DFT results

Q: What does GGA-PBEsol give for KAgTiF6 [P312]?
A: The elastic modulus C33 is 19.72 GPa, the elastic modulus C44 is 8.94 GPa, the isotropic Poisson ratio (VRH) is 0.344, the longitudinal wave velocity of the polycrystalline aggregate is 3.203 km/s, the polycrystalline shear wave velocity is 1.560 km/s and the Debye temperature derived from elastic moduli is 201.4 K.

Q: What does GGA-PBEsol give for HfGaSe [P4/nmm]?
A: The elastic modulus C33 is 204.7 GPa, the elastic modulus C44 is 75.20 GPa, the direction-averaged Drude plasma frequency is 4.728 eV, the intraband plasma energy for polarisation parallel to the basal plane is 5.617 eV, the ω_p ∥ c is 1.988 eV and the direction-averaged resistivity scaling figure of merit (ρ_0λ) is 15.17 10⁻¹⁶ Ω m².